Within vdW-DF2, IrRuGaTi [P3m1] (superlattice, 3/3 stacking) is found to have a theoretical energy gap of 0.00 eV.
Within GGA-PBEsol, Co2HfSiGe [I4mm] (1 + 1 superlattice) is found to have a ΔEf of -0.67 eV per atom.
AlPdNi [P4/mbm] (superlattice, 1/1 stacking) was studied in r2SCAN meta-GGA, where its theoretical energy gap equals 0.00 eV.
ErGdB3C2 [Amm2] (superlattice, 1/1 stacking) was studied in SevenNet-0 (machine-learned potential), where its ΔEf equals -0.56 eV per atom.
Within WC, nickelous oxide (NiO) [P42/mmc] is found to have a theoretical energy gap of 0.00 eV. Experiment gives NiO (NaCl type, Fm-3m) a band gap of 4.0 eV.
ZrSnPt2S2Se6 [Pm] (2 + 2 superlattice) was studied in HSE06+D3(BJ), where its theoretical energy gap equals 1.02 eV.
Within DFT-LDA, TaCo4Cu [F-43m] is found to have a N(E) within ~0.4 eV of EF of 1.334 states/eV per atom, a DOS spin polarization near EF of -42.01 % and a maximum local spin moment of 0.742 μ_B.
Within MS1, TiHfAs [I4/mmm] (superlattice, 1/1 stacking) is found to have a N(E) within ~0.4 eV of EF of 0.714 states/eV per atom.
Within SCAN+rVV10, HgCdS2 [R-3m] is found to have a N(E) within ~0.4 eV of EF of 0.327 states/eV per atom.
Ag2V [C2/m] was studied in r2SCAN meta-GGA, where its N(E) within ~0.4 eV of EF equals 0.581 states/eV per atom.
Within DFT-LDA, chalcopyrite-type zinc tin antimonide is found to have a theoretical energy gap of 0.00 eV. Experimentally, ZnSnSb2 (I-42d) has a band gap of 0.4 eV (chalcopyrite).
Within GW (G₀W₀@HSE06), K2BrCl [P4/mmm] (1 + 1 superlattice) is found to have a theoretical energy gap of 7.82 eV.
Within HSEsol, LaCoInGaBi [Pmmm] (1 + 1 superlattice) is found to have a Debye characteristic temperature from elastic data of 234.4 K.
Within TASK, AlFe3Si2 [P4/mmm] is found to have a N(E) within ~0.4 eV of EF of 0.571 states/eV per atom.
InCuYTbC [Pmmm] (superlattice, 3/3 stacking) was studied in r2SCAN meta-GGA, where its N(E) within ~0.4 eV of EF equals 0.741 states/eV per atom, its DOS spin polarization near EF equals -14.82 % and its maximum local spin moment equals 5.938 μ_B.
A sheet of CaMgSbI (two layers, turned 180°, I over Ca) was studied in HSEsol, where its electron affinity χ equals 3.56 eV.
CuCr3 [Pm-3n] was studied in GGA-PBEsol, where its N(E) within ~0.4 eV of EF equals 1.133 states/eV per atom.
Within vdW-DF-C09, Hg2CuLa [Cmcm] (remark: doubtful: it includes the strain energy of another functional's geometry) is found to have a ΔEf of -0.36 eV per atom.
Within r2SCAN+rVV10, Ni2Ti2SiGe [P21/m] (superlattice, 2/2 stacking) is found to have a N(E) within ~0.4 eV of EF of 0.476 states/eV per atom.
Within PET-OMat-S (machine-learned potential), YCoFeGe2 [I-4m2] is found to have a cell volume per atom of 16.0 Å³/atom.
AlPtY2 [Amm2] was studied in PET-OMat-S (machine-learned potential) (remark: doubtful: it relaxed to a cell whose proportions differ from the given one's by over 8%), where its Voigt–Reuss–Hill shear modulus equals 24.03 GPa, its E_Hill equals 65.23 GPa, its Poisson's ratio (Hill) equals 0.357, its isotropic aggregate VP equals 3.933 km s⁻¹, its transverse acoustic velocity vT in polycrystalline form equals 1.853 km s⁻¹ and its Debye characteristic temperature from elastic data equals 216.1 K.
A sheet of Co2AsTe2 (two layers, turned 180°, Te over Co) was studied in HSE06+D3(BJ), where its N(E) within ~0.2 eV of EF equals 0.165 states/eV per atom.
AgAu4Ta [P4/mmm] was studied in r2SCAN meta-GGA, where its N(E) within ~0.4 eV of EF equals 0.412 states/eV per atom.
GaYSiGe [P4/mmm] (superlattice, 1/1 stacking) was studied in GGA-PBEsol, where its cell volume per atom equals 18.4 Å³/atom.